Computed values

crystal & case & theory & remark & result \\
\hline
bare Ru(0001) & reaction RuO4 → RuO3* + O* at a full inhibitor layer of butanoic acid (bound by nPrCOOH → C4H7O2* + ½ H2; 6.3 per nm²), less one molecule per cell,, 1.57 nm² cell, gas at 10 Pa & transition-state theory on optB88-vdW//r2SCAN+rVV10 & not checked against measurements; from a constrained structure, not a true saddle; the adsorbed precursor is ionized, so this holds only at about one per cell; the inhibitors move aside, over an unknown barrier; the rate leaves out the wait in a deeper state, so may be far too fast; the top may be a constrained point on the way into the layer; with estimated vibrations & log10(r_net / s⁻¹) per site at 150 °C, competing reactions neglected 1.3; log10(r_net / s⁻¹) per site at 250 °C, competing reactions neglected 1.2; log10(r_net / s⁻¹) per site at 350 °C, competing reactions neglected 1.1 \\
bare W(110) & reaction HfCp(OMe)3 → C8H13HfO3* + H* (by C-H scission; HfCp(OMe)3 = (cyclopentadienyl)trimethoxohafnium) at a full inhibitor layer of butanethiol (bound by BuSH → C4H9S* + ½ H2; 6.1 per nm²), 1.48 nm² cell, gas at 10 Pa & transition-state theory on optB88-vdW//r2SCAN+rVV10 & not checked against measurements; from a constrained structure, not a true saddle; the inhibitors move aside, over an unknown barrier; with estimated vibrations & activation energy of the reaction from the adsorbed state, from the local Arrhenius slope at 250 °C 5.77 eV; log10(k/s⁻¹) from the adsorbed state at 250 °C -48.5; log10 γ (γ = reaction probability per collision) at 250 °C -62.2 \\
amorphous HfO2 with 6.7 OH per nm² & reaction [C3H4F3S]* + Hf(NMe2)4 → NMe2* + [C3H4F3S]Hf(NMe2)3 (Hf(NMe2)4 = tetrakis(dimethylamido)hafnium) at a full inhibitor layer of CF3C2H4SH (bound by CF3C2H4SH + OH* → C3H4SF3* + H2O; 3.3 per nm²), 1.19 nm² cell & optB88-vdW//r2SCAN+rVV10 & not checked against measurements; from a constrained structure, not a true saddle; one patch of a glass that a learned potential made & energy of the transition state with respect to the separated reactants 0.58 eV; E_TS − E_IS, with the adsorbed state as initial state (IS) 1.64 eV \\
OH-functionalized 4H-SiC(0001) with one group on each top-layer Si atom & reaction O-H* + Mo(PhEt)2 → O-Mo(PhEt)(PhEt·H)* (Mo(PhEt)2 = bis(ethylbenzene)molybdenum), 0.98 nm² cell, gas at 10 Pa & transition-state theory on optB88-vdW//r2SCAN+rVV10 & r2SCAN+rVV10 missed its lab check on sticking probabilities; a lower path may exist; an electron probably moves on adsorption; crowded by its periodic images; on the hexagonally stacked one of this polytype's two terraces; with estimated vibrations & log10(k/s⁻¹) from the adsorbed state at 250 °C -9.2 \\
a-Si3N4 with 4.3 NH2/nm² and 4.3 NH/nm² & HfCl4 adsorbed on a full inhibitor layer of phenol (bound by phenol → C6H5O* + H*; 1.7 per nm²), less one molecule per cell,, 1.16 nm² cell & optB88-vdW//r2SCAN+rVV10 & not checked against measurements; one patch of a glass that a learned potential made; the slab has a lower form & molecular adsorption energy, E(surface + molecule) − E(surface) − E(molecule) -2.00 eV \\
clean TiN (100) facet & bis(1-dimethylamino-2-propoxo)copper adsorbed on a full inhibitor layer of aniline (bound by aniline → C6H6N* + ½ H2; 4.5 per nm²), 1.78 nm² cell & rev-vdW-DF2//r2SCAN+rVV10 & not checked against measurements; its electronic state is in doubt & molecular adsorption energy, E(surface + molecule) − E(surface) − E(molecule) -0.65 eV \\
amorphous SiO2 with 4.1 OH per 100 Å² of surface & reaction Mo(CO)6 → Mo(CO)5* + CO at a full inhibitor layer of (dimethylamino)dimethyl(octyl)silane (bound by SiMe2(nOct)(NMe2) + H* → SiC10H23* + C2H7N; 2.8 per nm²), less one molecule per cell,, 1.45 nm² cell & ωB97M-V//r2SCAN+rVV10 & not checked against measurements; one patch of a glass that a learned potential made; the reference layer relaxed to a lower form; the slab has a lower form & energy of the transition state with respect to the separated reactants 0.91 eV; E_TS − E_IS, with the adsorbed state as initial state (IS) 1.49 eV; inhibitor-induced shift in transition-state energy (inhibited minus uninhibited surface, each at its best site) 0.70 eV; reaction energy with the products still adsorbed, referenced to the separated reactants 0.23 eV; reaction energy including product desorption, relative to the separated reactants 0.40 eV \\
(2×1)-O/Mo(110) with 1/2 ML of O at 3-fold sites & reaction [C4H9S]* + Ru(tmm)(CO)3 → [C4H9S]Ru(tmm)(CO)2* + CO (Ru(tmm)(CO)3 = tricarbonyl(trimethylenemethane)ruthenium) at a full inhibitor layer of butanethiol (bound by BuSH → C4H9S* + ½ H2; 5.0 per nm²), 1.82 nm² cell & r2SCAN+rVV10 & not checked against measurements; from a constrained structure, not a true saddle & energy of the transition state with respect to the separated reactants 2.67 eV; E_TS − E_IS, with the adsorbed state as initial state (IS) 3.23 eV \\
amorphous Al2O3 with 7.2 OH per nm² & WOCl4 adsorbed on a full inhibitor layer of aniline (bound by aniline + OH* → C6H6N* + H2O; 4.5 per nm²), 1.11 nm² cell & HSE06-D3(BJ)//r2SCAN+rVV10 & not checked against measurements; its electronic state is in doubt; one patch of a glass that a learned potential made; the slab has a lower form & molecular adsorption energy, E(surface + molecule) − E(surface) − E(molecule) -0.55 eV \\
disordered RuO2 layer on Ru(0001), with 3.8 OH per nm² (a model of ruthenium's native oxide) & reaction Ru(EtCp)2 → C14H17Ru* + H* (by C-H scission, and then H2O leaves to the gas; Ru(EtCp)2 = bis(ethylcyclopentadienyl)ruthenium) at a full inhibitor layer of pyridine (bound by pyridine → pyridine*; 1.9 per nm²), 1.57 nm² cell & rev-vdW-DF2//r2SCAN+rVV10 & not checked against measurements; its electronic state is in doubt; one patch of a glass that a learned potential made; the reference layer relaxed to a lower form & energy of the transition state with respect to the separated reactants 0.27 eV; E_TS − E_IS, with the adsorbed state as initial state (IS) 1.22 eV; inhibitor-induced shift in transition-state energy (inhibited minus uninhibited surface, each at its best site) 0.46 eV; reaction energy with the products still adsorbed, referenced to the separated reactants -0.26 eV; reaction energy including product desorption, relative to the separated reactants 0.40 eV \\
Co (0001), bare & reaction [C5H7O2]* + CoCp(CO)2 → [C5H7O2]Co(C5H5)(CO)* + CO (CoCp(CO)2 = dicarbonyl(cyclopentadienyl)cobalt) at a full inhibitor layer of acetylacetone (enol) (bound by Hacac → C5H7O2* + ½ H2; 2.7 per nm²), 1.47 nm² cell & r2SCAN+rVV10 & not checked against measurements & reaction energy with the products still adsorbed, referenced to the separated reactants 1.68 eV; reaction energy including product desorption, relative to the separated reactants 1.78 eV \\
hydroxylated hexagonal La2O3(0001), with 10.0 OH per nm² & bis(ethylcyclopentadienyl)ruthenium adsorbed on a full inhibitor layer of butanethiol (bound by BuSH + OH* → C4H9S* + H2O; 5.8 per nm²), less one molecule per cell,, 1.20 nm² cell & HSE06-D3(BJ)//r2SCAN+rVV10 & not checked against measurements; the slab has a lower form; the surface has many forms, and lower ones may exist & molecular adsorption energy, E(surface + molecule) − E(surface) − E(molecule) -0.80 eV \\
a-MoO3 with 4.1 OH/nm² (Mo native oxide model) & MoCl5 adsorbed on a full inhibitor layer of bis(dimethylamino)dimethylsilane (bound by SiMe2(NMe2)2 + H* → SiC4H12N* + C2H7N; 2.0 per nm²), less one molecule per cell,, 1.46 nm² cell, gas at 10 Pa & transition-state theory on r2SCAN+rVV10 & not checked against measurements; it binds more strongly between the inhibitors; one patch of a glass that a learned potential made; rates may be too high at low temperature; with estimated vibrations & log10 of the fractional coverage of physisorbed or chemisorbed intact molecules in equilibrium with the gas at 400 °C, not counting reactions -2.9 \\
(0001) facet of wurtzite-type ZnO bearing 5.6 bridging hydroxyl (OH) groups per square nanometer & reaction O-H* + Hf(NEtMe)4 → O-Hf(NEtMe)3* + HNEtMe (Hf(NEtMe)4 = tetrakis(ethylmethylamido)hafnium), 1.08 nm² cell, gas at 10 Pa & transition-state theory on rev-vdW-DF2//r2SCAN+rVV10 & this method missed its lab check on sticking probabilities; crowded by its periodic images; other bonds change too; the polar slab has an unscreened field; with estimated vibrations & log10 of the reverse rate constant in s⁻¹ at 250 °C 6.5; log10 γ (γ = reaction probability per collision) at 250 °C 0.0 \\
amorphous InGaZnO4 with 6.9 OH per nm² & tricarbonyl(2,3-dimethylbutadiene)ruthenium adsorbed, 1.16 nm² cell & transition-state theory on optB88-vdW//r2SCAN+rVV10 & not checked against measurements; one patch of a glass that a learned potential made; the slab has a lower form & activation energy for molecular desorption from the Arrhenius equation at 250 °C 0.91 eV; log10(k_des/s⁻¹) for molecular desorption at 150 °C 7.2; log10(k_des/s⁻¹) for molecular desorption at 250 °C 9.3; log10(k_des/s⁻¹) for molecular desorption at 350 °C 10.7; log10(k_des/s⁻¹) for molecular desorption at 450 °C 11.7 \\
amorphous WO3 with 4.1 OH per nm² (a model of tungsten's native oxide), carrying the product of O-H* + Ru(dmpd)2 → O-Ru(dmpd)* + Hdmpd & reaction Ru(dmpd)* + H2 → RuH* + Hdmpd, 1.46 nm² cell, gas at 10 Pa & transition-state theory on optB88-vdW//r2SCAN+rVV10 & not checked against measurements; a structure isn't fully relaxed; one patch of a glass that a learned potential made; the precursor's own reaction is doubtful & Arrhenius-form activation energy for release of the gaseous product from the surface at 250 °C 3.55 eV; log10 of the rate coefficient for desorption of the gaseous product in s⁻¹ at 250 °C -14.2 \\
Si(100)-(2×1) with H-Si-Si-H surface dimers (one H per dimer atom) & bis(acetylacetonato)dioxomolybdenum adsorbed, 2.36 nm² cell, gas at 10 Pa & transition-state theory on ωB97M-V//r2SCAN+rVV10 & not checked against measurements & log10 of the fractional coverage of physisorbed or chemisorbed intact molecules in equilibrium with the gas at 250 °C, not counting reactions -5.7 \\
amorphous TiO2 with 4.1 OH per 100 Å² of surface & reaction Mo(C6H6)2 → Mo(C6H6)* + C6H6, 1.46 nm² cell, gas at 10 Pa & transition-state theory on optB88-vdW//r2SCAN+rVV10 & r2SCAN+rVV10 missed its lab check on sticking probabilities; a lower path may exist; a spin crossing wasn't calculated; its electronic state is in doubt; one patch of a glass that a learned potential made; the saddle covers only part of the step; the saddle may be that of another motion & log10 of the reverse rate constant in s⁻¹ at 250 °C 9.6 \\
Cu (111), bare & triethylaluminium adsorbed on a full inhibitor layer of butanethiol (bound by BuSH → C4H9S* + ½ H2; 6.1 per nm²), less one molecule per cell,, 1.48 nm² cell & r2SCAN+rVV10 & not checked against measurements & molecular adsorption energy, E(surface + molecule) − E(surface) − E(molecule) -0.70 eV \\
bare Mo(110) versus aminated monoclinic HfO2(001), with 3.8 bridging NH2 and 3.8 bridging OH per nm² & initial uptake of MoO2Cl2 with no inhibitor, precursor at 10 Pa & transition-state theory on optB88-vdW//r2SCAN+rVV10 (no better than guessing on published processes) & r2SCAN+rVV10 missed its lab check on sticking probabilities; first steps on ideal surfaces, not a film's selectivity; the slab has a lower form; this approach missed its lab check on selectivity; uptake on Mo(110) may be too high; uptake on nitrided HfO2 may be too high & log10 of the uptake rate on Mo(110) over that on nitrided HfO2 (250 °C) 0.1; log10 of the uptake rate on Mo(110) over that on nitrided HfO2 (400 °C) 0.6 \\
model native oxide of copper, Cu2O(100) with 5.6 bridging OH per nm², holding the surface product of O-H* + MoF6 → O-MoF5* + HF & reaction MoF5* + H2 → MoHF4* + HF, 1.43 nm² cell & HSE06-D3(BJ)//r2SCAN+rVV10 & not checked against measurements; its electronic state is in doubt; other bonds change too; the precursor's own reaction is doubtful & reaction energy including product desorption, relative to the separated reactants 1.37 eV; desorption energy of the gaseous by-product 0.48 eV \\